{"formula": "bare Ta(110)", "case": "ordered monolayer of the phosphonic acid C6H7O3P (R-PO(OH)2 → RPO3* + H2, R = phenyl)", "xc": "BEEF-vdW on rev-vdW-DF2 geometries", "remark": "this kind of calculation missed its lab check", "surface density that minimises the energy per adsorbed molecule (3.72, 4.35 and 5.21 compared) [molecules/nm²]": 3.72}
{"formula": "gaseous Ru(SiHCl2)Cl3", "xc": "r²SCAN-D4//ωB97X-D3(BJ)", "singlet energy relative to the triplet [kJ mol⁻¹]": 2.3}
{"formula": "atomic W incorporated interstitially in a-C:H ([H] = 36 at.%)", "case": "charge +1, Fermi level at the gap centre, ⟨lowest-energy site⟩ averaged over the simulation cells", "xc": "DD-PBE0 on r²SCAN geometries", "remark": "not checked against measurements; the glass is a bond-switching model; the glass settled further in some cells", "solution energy referenced to the isolated W atom [eV]": -3.31}
{"formula": "zinc-blende GaAs", "sg": "F-43m", "case": "Ga on As's site next to N on As's site, charge 0, Cs symmetry, local vibrational mode: the highest of 3", "xc": "PBEsol at r²SCAN's lattice", "remark": "the ground state's spin is unsure; another spin is lower in r2SCAN", "vibrational wavenumber in the harmonic approximation using a cell with 64 sites and a single k point [1/cm]": 454}
{"formula": "Si3H8 adsorbed on Si-terminated Mo3Si(110) precovered with 17.0 O per nm²", "case": "in-plane cell area 1.35 nm²", "xc": "rev-vdW-DF2", "remark": "the surface itself rearranges; the layer rearranges into a lower form than its reference; an adsorbed state may be short-lived; it may split as it lands; the layer has a lower arrangement that the search missed; the search may have missed a lower arrangement of the layer; may include a further rebuilding of the surface", "shortest adsorbate-to-substrate H–Si bond distance [Å]": 1.87, "max. Si-H bond length (adsorbate) [Å]": 1.53, "maximum Si–Si bond distance in the adsorbate [Å]": 2.36}
{"formula": "gas-phase dissociative electron attachment e⁻ + As(NH2)(OtBu)2 → As(NH2)(OtBu)⁻ + OtBu", "xc": "ωB97M-V//ωB97X-D3(BJ)", "remark": "not checked against measurements", "thermodynamic threshold (T = 0 K) [eV]": 2.43}
{"formula": "hexagonal La2O3", "case": "silicon-for-lanthanum substitution complexed with a zirconium-for-lanthanum substitution (SiLa–ZrLa), charge +1, spin 1/2, about Cs symmetry, nucleus: La with 7 O at 2.40 to 2.66 Å, 4.01 Å from the atom with the most spin, mean of 2 alike", "xc": "DD-PBE0 on HSE06 geometries", "remark": "hardly checked against measurements for such a metal; this charge is never the stable one; the isotropic part lacks core polarization", "A_iso(¹³⁹La) [MHz]": 20.6, "anisotropic ¹³⁹La hyperfine coupling constant b (A∥ = a + 2b) [MHz]": 0.89}
{"formula": "lone Pd adatom at a square-microfaceted A step on Hf(0001)", "xc": "transition-state theory on RPBE with PBEsol's prefactor", "remark": "the same calculation in r2SCAN+rVV10 missed its lab check on barriers; the slab's magnetism may be an artefact", "hop frequency per pathway along the bottom of the step at 25 °C [s⁻¹]": 46000, "hop frequency per pathway along the bottom of the step at 100 °C [s⁻¹]": 1.7e+06, "hop frequency per pathway along the bottom of the step at 250 °C [s⁻¹]": 1e+08, "hop frequency per pathway along the bottom of the step at 400 °C [s⁻¹]": 9.9e+08}
{"formula": "alpha-Al2O3(1-102) bearing 4.1 terminal OH/nm² and 4.1 bridging OH/nm²", "case": "etch step *Al + *OH + HCl(g) → *Al-Cl + H2O(g) (HCl turning OH into H2O), simulation cell of 1.22 nm²", "xc": "HSE06-D3(BJ)//r²SCAN+rVV10", "remark": "not checked against measurements", "E(separated products) − E(separated reactants) [eV]": -0.13, "reaction energy from separated reactants to separated products at the most favorable site found [eV]": -0.47, "reaction energy before product desorption (relative to isolated reactants) [eV]": -1.71}
{"formula": "aqueous [Zn(C3H4N2)2(OH)(H2O)]⁺", "case": "distorted tetrahedral, singlet, ligand bound by 2 ring N, protonated at ring N ×2; ligand, in any protonation state: imidazole", "xc": "B3LYP-D4/C-PCM with no outer waters", "highest harmonic vibrational frequency [1/cm]": 3822}
{"formula": "α-quartz SiO2", "sg": "No. 154", "case": "carbon-for-oxygen substitution complexed with a fluorine-for-oxygen substitution (CO–FO), total magnetic moment 0 μB for q = +3 and 1 μB for q = +2", "xc": "HISS", "remark": "one charge is never the lowest (negative U); the pair isn't bound at some charges; an unsure charge correction; such values missed their lab check", "relaxation energy in charge state +3, from the equilibrium geometry of charge state +2 [eV]": 1.68, "dimensionless Huang–Rhys coupling constant S for the defect relaxing in charge state +3 from its charge +2 geometry": 27, "effective mode energy in charge state +3, one-dimensional +3/+2 configuration coordinate [meV]": 55, "relaxation energy in charge state +2, from the equilibrium geometry of charge state +3 [eV]": 1.68, "dimensionless Huang–Rhys coupling constant S for the defect relaxing in charge state +2 from its charge +3 geometry": 27, "effective mode energy in charge state +2, one-dimensional +3/+2 configuration coordinate [meV]": 55}
{"formula": "Si0.5Ge0.5(100), with OH on each dimer's Si and H on its Ge, on alternate sides of the row", "case": "band of the symmetric N-C stretch of CH3 bonded to N (3 modes per cell) at the reacting site after the step O-H* + Hf(NMe2)4 → O-Hf(NMe2)3* + HNMe2, 1.2 nm² cell", "xc": "rev-vdW-DF2", "remark": "one random arrangement of the alloy; the product may have lower forms", "bond length averaged over the stretching bonds [Å]": 1.453}